When KBiTe2 (space group R-3m) (+1.6% biaxial strain in the (0001) plane, other dimensions held) is calculated with r2SCAN meta-GGA (remark: without LO-TO splitting), the top optical phonon is 124 cm-1.